Computed values

- α-cristobalite SiO2(101) with 4.9 single silanols per nm², loss peak (mostly the O-H stretch of OH bonded to Hf and Si) in the infrared difference spectrum (after less before, reacting groups only, field normal to the surface, 20 cm-1 line width) of the step O-HfCl2(OH)* + H2O → O-HfCl(OH)2* + HCl (earlier: HfCl4 binds at O-H and loses Cl as HCl, then H2O replaces the grafted group's Cl with OH, releasing HCl), 1.6 nm² cell: r2SCAN+rVV10 (remark: not checked against measurements; the product may have lower forms) decrease in IR intensity per cell (single-line equivalent, matched by peak height) 3.8 km/mol